DFT results

At the PBEsol level, CdYRbN2 [P222] (biaxially strained by +1.2% in the (100) plane) (remark: doubtful: the gap is so narrow that the bands may be inverted) shows a directionally averaged hole effective mass (harmonic mean) of 2.510 mₑ. At the PBEsol level, InBPAs [Pm] shows a heat of formation of 0.14 eV atom⁻¹.